compound; symmetry; system; theory; remark; surface formation energy [J/m2]
GeNi6P2(10-11) surface; P-62m, No. 189; spin polarisation off; r2SCAN; perhaps lowered by a distortion; 1.4
Cs2Ge4NiPt3(010) surface; C222, No. 21; spin polarisation off; PBEsol; -; 0.3
SbTe2; P63mc; (0001) surface; r²SCAN+D4; -; 0.1
Hf11O24Pd(001) surface; P1, No. 1; -; r2SCAN; -; 1.3
O5SrTi2(111) surface; Pbam, No. 55; -; r2SCAN; -; 1.0
AcGe3(110) surface; I4/mmm, No. 139; -; r2SCAN; -; 0.7
AlMnSi62(10-11) surface; R3m, No. 160; -; r2SCAN; -; 1.4
SbTe2Zn3(130) surface; Cmc21, No. 36; -; r²SCAN+rVV10; -; 0.4
CaPRh2Zn(101) surface; P4/nmm, No. 129; -; r2SCAN; -; 1.2
AuPd8Zn2(010) surface; C2/m, No. 12; -; r2SCAN; -; 1.6
bismuth sesquioxide(210) surface; Pbcn, No. 60; -; r2SCAN; -; 0.4
CuNb3(001) surface; P4/nmm, No. 129; -; r2SCAN; -; 2.1
Ag2BaO4Si(010) surface; I222, No. 23; -; r2SCAN; -; 0.6
Ta3InC2S2; P63/mmc; (0001) surface; r2SCAN; -; 0.3
Al3NiSi2Sm3(10-10) surface; P-62m, No. 189; spin polarisation off; r2SCAN; -; 1.2
Ge3MnMoNbZr3(113) surface; Pmn21, No. 31; -; r2SCAN; -; 1.8
MgO4Zn3(331) surface; P-43m, No. 215; -; r2SCAN; may be polar; 1.6
Ag5Al(11-20) surface; P-62m, No. 189; -; r2SCAN; -; 1.0
BaGaSc(30-31) surface; P-62m, No. 189; -; PBEsol; -; 0.6
AuBaBi(10-12) surface; P63/mmc, No. 194; -; r²SCAN+rVV10; -; 0.7
Hf15WO32; P1; (20-1) surface; r2SCAN; -; 1.6
thallium bismuth disulfide(40-1) surface; C2/m, No. 12; -; r2SCAN; -; 0.2
Zr5AgIn3; P63/mcm; (11-20) surface; r2SCAN; -; 1.6
KLiTh2O5; I4/mcm; (001) surface; r2SCAN; -; 0.8
CsGa3Te3Th3(0001) surface; P-31m, No. 162; different surface termination; r²SCAN+rVV10; -; 0.5
CaLaO4Y(101) surface; Pnma, No. 62; -; r2SCAN; -; 1.2
O8P2W(100) surface; C2/m, No. 12; -; r²SCAN+rVV10; -; 0.1
AgCs2F3H2I2(061) surface; C2, No. 5; -; r²SCAN+rVV10; perhaps lowered by a distortion; 0.2
Li4Pr2BeSiO8; P-42m; (111) surface; r2SCAN; -; 1.1
yttrium oxytungstate(101) surface; P212121, No. 19; -; r2SCAN; -; 1.1
LuReC2; P63/mmc; (10-10) surface; r2SCAN; -; 2.5
CdI4Pb(121) surface; I41/a, No. 88; -; r²SCAN+rVV10; -; 0.2